formula	symmetry	case	functional	calculated band gap [eV]	measured
spinel CdAl2O4	Fd-3m, no. 227	-	PBE0@PBE	5.13	-
TiSn2SiO8	P3m1	at 3 GPa	HSEsol	5.08	-
orthorhombic ZrTaSi4	F222, no. 22	uniaxially strained by +3% along [001], zero transverse strain	PBE	0.00	-
orthorhombic Bi2S3	-	(001) biaxial strain, ε = +2.4%	HSE06	1.97	unstrained Bi2S3 (orthorhombic, Pnma): band gap 1.3 eV
trigonal Ag2CuAl	P3m1, no. 156	uniaxial strain ε = +1.6% along [11-20]	PBEsol	0.00	-
monoclinic CuBO2	P21/c, no. 14	-	HSE06	3.16	-
tetragonal Hf2ZrSiO8	I-4m2, no. 119	(001) biaxial strain, ε = -0.75%	PBEsol	4.13	-
hexagonal Na3Cl2Br	P-6m2, no. 187	-	GW (G₀W₀@PBE)	6.49	-
WSSe	-	sheet, uniaxial strain εxx = +1.5%, x ∥ shortest lattice vector	GFN1-xTB (tight binding)	2.00	-
3C-SiC	F-43m	+1% biaxial strain in the (001) plane, other dimensions held	GW (G₀W₀@PBE)	2.13	unstrained SiC (β (cubic, diamond-type), F-43m): band gap 2.2 eV
Ba2ZrPbO6	P4/mmm	-	HSEsol	1.47	-
VSnSe4	-	sheet, uniaxial strain εxx = -1%, x ∥ shortest lattice vector	PBEsol	0.00	-
tetragonal Ag2Li3F5	I4/mmm, no. 139	at 6 GPa	r2SCAN	0.00	-
monoclinic Ti3VO6	Pm, no. 6	uniaxial strain ε = -2% along [010]	PBEsol	0.00	-
orthorhombic Ta2NbSi6	C222, no. 21	-	rSCAN	0.00	-
ordered SnS0.5Te0.5	-	sheet, biaxial in-plane strain ε = +2%	HSE06@PBE	0.96	-